{"compound": "HfTiNbN3", "space_group": "Imm2, no. 44", "method": "PET-MAD-S 1.6 (machine-learned potential)", "ΔE_f [eV per atom]": -1.69}
{"compound": "Ga4HfO8", "space_group": "C2/m", "method": "RPBE", "remark": "doubtful: it includes the strain energy of another functional's geometry", "ΔE_f [eV per atom]": -1.96}
{"compound": "TaNb5As2P4", "space_group": "Imm2, no. 44", "method": "DFT-PBE", "remark": "doubtful: it includes the strain energy of another functional's geometry", "ΔE_f [eV per atom]": -0.89}
{"compound": "Fe4Co3Ni", "space_group": "Cmmm, no. 65", "method": "DFT-PBEsol", "ΔE_f [eV per atom]": 0.01}
{"compound": "InGaSe2", "space_group": "P4/ncc, no. 130", "method": "DFT (LDA)", "remark": "doubtful: it includes the strain energy of another functional's geometry", "ΔE_f [eV per atom]": -0.47}
{"compound": "TmLi2In", "space_group": "Fm-3m", "method": "r²SCAN+rVV10", "ΔE_f [eV per atom]": -0.28}
{"compound": "Re3Bi2S3", "space_group": "P-62m, no. 189", "method": "DFT-PBEsol", "ΔE_f [eV per atom]": 0.55}
{"compound": "InGaAl2O6", "space_group": "R32, no. 155", "system": "R32 configuration, 100% heteroatomic pairs", "method": "DFT-PBEsol", "ΔE_f [eV per atom]": -2.40}
{"compound": "ScGa2AlO6", "space_group": "R3, no. 146", "method": "MACE-MPA-0 (machine-learned potential)", "ΔE_f [eV per atom]": -2.68}
{"compound": "TaNbO5", "space_group": "Pm, no. 6", "method": "DFT-PBEsol", "ΔE_f [eV per atom]": -2.83}
{"compound": "ZrHfSi4", "space_group": "C2/m, no. 12", "method": "LAK", "remark": "doubtful: it includes the strain energy of another functional's geometry", "ΔE_f [eV per atom]": -0.49}
{"compound": "Ta4WMoC6", "space_group": "P3m1, no. 156", "method": "PET-OMAD-S (machine-learned potential)", "ΔE_f [eV per atom]": -0.41}